First-principles data

We ran r²SCAN+rVV10 on (3-dimethylaminopropyl)dimethylindium adsorbed on hydroxylated α-Al2O3(0001), with 15.3 bridging OH per nm² (coverage 0.73 per nm², intact) and found that its shortest bond from adsorbate In to surface O is 2.72 Å, its largest change in In-N bond length on adsorption is 0.172 Å, its largest change in In-C bond length on adsorption is 0.019 Å and its largest change in C-N bond length on adsorption is -0.010 Å.
When InMe3 adsorbed on Mo(110), with half a layer of O in threefold hollows (2×1) (coverage 0.89 per nm², intact) is calculated with r²SCAN+rVV10 (remark: at best metastable, as a reacted form is lower in r2SCAN+rVV10), the shortest bond from adsorbate In to surface O is 2.40 Å, the largest change in In-C bond length on adsorption is 0.051 Å and the largest change in C-H bond length on adsorption is 0.024 Å.
When In(acac)3 adsorbed on hydroxylated wurtzite ZnO(0001), with 5.6 bridging OH per nm² (coverage 0.69 per nm², intact) is calculated with r²SCAN+rVV10 (remark: partly dissociated, with a bond stretched by over 18%; the slab has an unscreened polarization field; a bond of the surface opens), the shortest bond from adsorbate In to surface O is 2.08 Å, the shortest bond from adsorbate O to surface Zn is 2.05 Å, the shortest hydrogen bond (O-H···O, from the surface's H to the acceptor) is 1.90 Å, the largest change in In-O bond length on adsorption is 1.674 Å, the largest change in C-O bond length on adsorption is 0.030 Å and the largest change in C-C bond length on adsorption is -0.017 Å.
We ran r²SCAN+rVV10 on InMe3 adsorbed on hydroxylated monoclinic HfO2(001), with 7.6 bridging OH per nm² (coverage 0.95 per nm², intact) and found that its shortest bond from adsorbate In to surface O is 2.29 Å and its largest change in In-C bond length on adsorption is 0.043 Å.
When InMe3 adsorbed on bare rutile TiO2(110) (coverage 0.87 per nm², intact) is calculated with r²SCAN+rVV10 (remark: at best metastable, as a reacted form is lower in r2SCAN+rVV10), the shortest bond from adsorbate In to surface O is 2.49 Å and the largest change in In-C bond length on adsorption is 0.054 Å.
When InMe3 adsorbed on β-Si3N4(0001) with 6.0 OH and 6.0 NH per nm² (coverage 0.67 per nm², intact) is calculated with r²SCAN+rVV10 (remark: the surface is metastable, as it has a lower form), the shortest bond from adsorbate In to surface O is 2.40 Å and the largest change in In-C bond length on adsorption is 0.021 Å.